Crystal	Symmetry	System	Functional	Result	measured
BaAu3TlIn2	Pm	-	r²SCAN+D3(BJ)-ATM	V/N 24.6 Å3/atom	-
NdTeCl	-	(001) film, about 8 Å thick, with Se for the outermost Te	HSE06	CBM depth below vacuum 4.55 eV	-
rhombohedral Pd<sub>3</sub>Tl<sub>2</sub>Se<sub>2</sub>	R-3m	S atom occupying a Se lattice site, 1 out of 8	r2SCAN	near-Fermi-level density of states (DOS, window half-width ≈ 0.4 eV) 0.518 states/eV per atom	-
tetragonal MnCuIn<sub>2</sub>	P4/mmm	-	PBEsol+SOC	net spin moment 0.72 μB per atom	-
stibnite Sb<sub>2</sub>S<sub>3</sub>	-	-	HSE06@PBE	computed smallest valence-to-conduction band gap at the same k-point 1.955 eV	smallest direct gap = 1.72 eV (single crystal, optical absorption)
monoclinic MgSn<sub>3</sub>O<sub>4</sub>	C2/m	2D slab, 2-layer-thick film	HSE06+D3	CBM depth below vacuum 2.79 eV	-
rhombohedral NaScPb<sub>2</sub>O<sub>6</sub>	R3	neutral Pb vacancy (site 1 of 2), 30 atoms per supercell	TASK	total spin magnetic moment of the cell 4 Bohr magnetons; largest local magnetic moment (spin contribution) 0.946 Bohr magnetons	-
trigonal Ta<sub>4</sub>Nb<sub>2</sub>C<sub>3</sub>	P31m	neutral native Ta interstitial, 27 atoms per supercell	HSE06	near-Fermi-level density of states (DOS, window half-width ≈ 0.4 eV) 0.276 states/eV per atom	-